First-principles data

Ga2Sc3Na3N6 [P-6, hexagonal], (0001) biaxial strain, ε∥ = +1.6%, ε⊥ = 0
functional: r²SCAN
mean distance to the nearest neighbour: 2.018 Å
shortest distance from Ga to its first shell of neighbours: 1.872 Å
longest distance from Ga to its first shell of neighbours: 1.919 Å

Zn6FePtBa2 [Fm-3m, cubic], at 2 GPa
functional: PET-MAD-S 1.6 (machine-learned potential)
volume: 21.3 Å³ per atom

CdCsAs3O6 [R3, rhombohedral]
functional: LDA
mean electron mass: 0.95 electron masses

Cu2Co3Ba [P6/mmm, hexagonal]
functional: HSE06
volume: 17.2 Å³ per atom